According to harmonic transition-state theory on r2SCAN+rVV10//rev-vdW-DF2, the reaction AlH(CH3)Cl* → AlH(CH3)* + Cl* on Al/Ir-terminated IrAl(110) (remark: the same calculation in rev-vdW-DF2 missed its lab check on barriers) has a log10 of the reactive sticking probability at 300 °C of 0.0.
At the r2SCAN+rVV10 level, tetrakis(dimethylamido)hafnium adsorbed on a-InGaZnO4 with an OH site density of 6.9 sites/nm² (slab cell with a surface area of 1.16 nm²) (remark: a lower, reacted state exists; one patch of a glass that a learned potential made; the slab has a lower form) shows a change in the cell's dipole moment on adsorption (positive if its positive end points outward) of 0.23 e Å, a vibrational zero-point term in the adsorption energy of 0.11 eV and an entropy change upon adsorption within the harmonic approximation, T = 250 °C, p = 1 bar of -289 J/(mol K).
According to PBEsol on r2SCAN geometries, Si substituting for N (SiN) in Ta4N5 (I4/m) (lowest-energy inequivalent site, rich limits bounded by the elemental phases or spontaneous vacancy formation, competing compounds not considered) (remark: not checked against measurements) has a defect formation energy of dissolved Si, Ta-rich chemical potentials, bulk Si reference of 2.61 eV and a defect formation energy of dissolved Si, N-rich chemical potentials, bulk Si reference of 4.88 eV.
According to B2GP-PLYP-D3(BJ)//ωB97X-D3(BJ), cleavage of the SiO–Br bond in gas-phase SiOBr (remark: not checked against measurements) has a dissociation energy at 0 K of 1.21 eV.
According to r²SCAN, Gd,Ti-codoped t-HfO2 (P42/nmc) with 6.25% Gd and 3.12% Ti on the cation sublattice and 1.56% of O sites vacant for charge compensation (fully relaxed Hf29Gd2TiO63 supercell, one special quasi-random structure) (remark: the same calculation in r2SCAN+rVV10 missed its lab check) has a total energy difference with respect to the polar Pca2_1 polymorph of 25.3 meV per formula unit.
At the CCSD(T)//ωB97X-D3(BJ) level, dissociative electron capture by gaseous FeOF to give FeO⁻ and atomic fluorine (remark: not checked against measurements; some of this molecule's thresholds have a large triples correction; a ground state's spin is unsure) shows a thermodynamic threshold (T = 0 K) of 3.75 eV.
At the r2SCAN+rVV10//rev-vdW-DF2 level, the reaction CH* → C* + H* on Al/Rh-terminated RhAl(110) (remark: not checked against measurements) shows a reaction energy for separately adsorbed reactants and products of 0.58 eV.
At the ωB97X-D3(BJ) level, gaseous BH(NH2)2⁺ (doublet, cation of: diaminoborane) shows a stockholder (Hirshfeld) charge on B of 0.27 e, a Hirshfeld net atomic charge of the lone H substituent at the central B of -0.01 e, a sum of Hirshfeld atomic charges within each amido ligand of 0.37 e, a Hirshfeld spin on B of -0.03, a Hirshfeld spin population ρ_spin of the single-atom H substituent on the central B of 0.00 and a Hirshfeld spin population on each NH2 ligand of 0.52.